First-principles data

m-zirconia, C_O–Ca_Zr center, charge -1, spin 1/2, on the O site with 3 Zr at a mean 2.09 Å, about C1 symmetry, nucleus: Zr with 6 O at 2.05 to 2.31 Å and 1 C at 2.25 Å, 2.25 Å from the atom with the most spin | HSE (remark: the isotropic part is numerically unsure by about 3 MHz; the isotropic part lacks core polarization) | isotropic ⁹¹Zr HFCC 11.2 MHz
ordered Hf0.5Zr0.5O2 (Pc, No. 7), Al_Hf–Ti_Hf center, polar orthorhombic phase, Hf and Zr in alternate (001) planes, charge -2, spin 1/2, about C1 symmetry, nucleus: Zr with 7 O at 2.05 to 2.24 Å, 3.39 Å from the atom with the most spin | DD-PBE0 on HSE06 geometries (remark: hardly checked against measurements for such a metal; the isotropic part is numerically unsure by about 3 MHz; the isotropic part lacks core polarization) | isotropic ⁹¹Zr HFCC -8.91 MHz
zirconium silicate (I41/amd, No. 141), F_O–H_i center, charge +1, spin 1/2, about C1 symmetry, nucleus: Zr with 7 O at 2.12 to 2.49 Å and 1 F at 2.35 Å, with the most spin | r2SCAN on HSE06 geometries (remark: hardly checked against measurements for such a metal; this charge is never the stable one; much of the isotropic part may be the PAW potential's error; the isotropic part is numerically unsure by about 3 MHz; the orbital term is left out, and may be large; the isotropic part lacks core polarization; in a test radical the isotropic part was over 25% off the all-electron value) | isotropic ⁹¹Zr HFCC 178 MHz